Calculated properties

Task: estimate the BEEF-vdW result for tetragonal CaHfZrIr2 (I-4m2).
Answer: calculated band-gap energy 0.00 eV

Task: estimate the r²SCAN+rVV10 result for a Ca atom occupying a K lattice site (site 4 of 4) in triclinic K4SnO4 (P-1) (1 out of 16).
Answer: energy of substitution -1.11 eV

Q: What does rev-vdW-DF2 give for hexagonal BaAu5 (P6/mmm)?
A: The DOS within ~0.2 eV of EF is 0.392 states/eV per atom.

Q: What does HSE06 give for the (100) tetragonal SrIr2In2 surface (I4/mmm) (thickness t = 4.5 Å)?
A: The work function φ is 3.72 eV.